First-principles data

[r²SCAN ΔSCF on r²SCAN+rVV10 geometries] β-Si3N4(0001) with 6.0 NH2 and 6.0 NH per nm², surface N atom (bonded to 2 H and Si, and to Hf of the adsorbate; 0.1 Å above the adsorbate-free surface's top heavy atom) beside the adsorbed product of the step N-Hf(NH2)(NEtMe)2* + NH3 → N-Hf(NH2)2(NEtMe)* + HNEtMe (earlier: Hf(NEtMe)4 binds at N-H and loses NEtMe as HNEtMe, then NH3 replaces the grafted group's NEtMe with NH2, releasing HNEtMe), coverage 0.67 per nm² (remark: its lab check passed, but had no case like this; the product may have lower forms): core-level N 1s binding energy (from the vacuum level of the adsorbate-free surface, calibrated to one measured line) = 402.66 eV, core-level N 1s binding-energy shift (relative to the substrate's own line) = 2.24 eV, initial-state part of the N 1s shift (relative to the substrate's own line) = 1.48 eV, final-state (screening) part of the N 1s shift (relative to the substrate's own line) = 0.76 eV